Calculated properties

## non-crystalline SiO2 bearing 4.1 fluorine atoms per nm², etch step (*O)SiF3 + FNO(g) → *ONO + SiF4(g) (FNO breaking the last Si-O back bond; once the site has reacted with 2 HF), at the silicon atom originally bound to fluorine at 1.56, 1.57 and 1.57 Å and to oxygen at 1.60 Å, with the 1.60 Å bond being cleaved, 1.45 nm² slab model
RPBE//r2SCAN+rVV10 results
remark: not checked against measurements; a better way to the gas may need less; one patch of a glass that a learned potential made; one site of one small amorphous model; the surface is metastable, as it has a lower form
E_des of the gaseous product: -0.87 eV